DFT results

We ran r2SCAN on Al3GaO4 (C2) and found that its mean atomic volume is 13 Å³ per atom. When the point defect P_Fe[0] in EuFe₄P₁₂ (No. 204) (34-atom supercell, referenced to the pure elements) is calculated with MACE-MPA-0 (machine-learned potential), the E_f is 2.3 eV. When the point defect Heᵢ[0] in RbC₃O₃ (No. 12) (calculated in a cell of 28 atoms) is calculated with LAK, the median energy of optical excitations is 1.751 eV. When the (100) surface plane of Nb₂CoSi₂ (No. 12) (t_film = 8.4 Å) is calculated with PBEsol, the E_surf is 2.8 J m⁻². When the point defect Au_Si[0] (3-fold site) in Y₃Au₄Si₄ (No. 71) (calculated in a cell of 33 atoms) is calculated with PBEsol, the electronic DOS in a window of about ±0.4 eV centered on the Fermi energy is 0.422 states/eV per atom. We ran PBEsol on the point defect Pb_Li in LiSc₂NbO₆ (No. 146) (on 1 of 4 sublattice sites) and found that its net spin magnetization integrated over the cell is 1 μB and its max. atomic spin moment m_s is 0.283 μB. We ran vdW-DF on the (112̄0) surface plane of Hf₂InC (No. 160) (t_film = 6.6 Å) and found that its electronic DOS in a window of about ±0.2 eV centered on the Fermi energy is 0.742 states/eV per atom. We ran TPSS on the point defect Cᵢ[0] in Zr₂TiMoC₄ (No. 160) (32-atom supercell, referenced to the pure elements) (remark: doubtful: it includes the strain energy of another functional's geometry) and found that its E_f is 3.3 eV.